We ran DFT-r2SCAN on Th6Mn23-type Zr₆Fe₂₃ and found that its K_0 is 147 GPa. When the (130) surface of Mn3B in Cmcm is calculated with DFT-r2SCAN, the r2SCAN-calculated energy of nondissociative adsorption of H₂O is -0.60 eV. We ran vdW-DF3-opt2 on In₂SnTe in I4̄2d and found that its mass per unit volume is 5.36 g/cm^3, its ΔE vs. competing phases is 67 meV/atom and its density of states at the Fermi level is 0.01 per eV per atom. When CuCdF₄ (100) in I4/mcm is calculated with r²SCAN+U+rVV10, the VBM depth below vacuum is 8.74 eV.